Calculations on amorphous Ta0.6Sc0.4O2.1 on 4H-SiC with dielectric-dependent PBE0 (remark: a learned potential made the glass) yield a calculated electronic band gap of the insulating layer of 5.886 eV.

With dielectric-dependent PBE0, we obtain for Ga0.6La0.4O1.5 on a GaN substrate (remark: a learned potential made the glass) a calculated electronic band gap of the insulating layer of 5.196 eV.

Calculations on Zr0.8Hf0.2O2 on an InAs substrate with dielectric-dependent PBE0 (remark: a learned potential made the glass; this method failed its lab check) yield a calculated electronic band gap of the insulating layer of 5.525 eV.

Calculations on Al0.7Mg0.3O1.35 on a GaN substrate with dielectric-dependent PBE0 (remark: a learned potential made the glass) yield a calculated electronic band gap of the insulating layer of 6.955 eV.

With dielectric-dependent PBE0, we obtain for Nb0.8Sn0.2O2.4 on a GaN substrate (remark: a learned potential made the glass) a calculated electronic band gap of the insulating layer of 5.285 eV.

Calculations on Y2Zn2O5 on a GaN substrate with dielectric-dependent PBE0 (remark: a learned potential made the glass) yield a calculated electronic band gap of the insulating layer of 4.536 eV.

Calculations on amorphous B0.5Zr0.5O1.07N0.46 on 4H-SiC with dielectric-dependent PBE0 (remark: a learned potential made the glass) yield a calculated electronic band gap of the insulating layer of 4.969 eV.

With dielectric-dependent PBE0, we obtain for amorphous In2Ti2O7 on Si (remark: a learned potential made the glass; this method failed its lab check) a calculated electronic band gap of the insulating layer of 4.401 eV.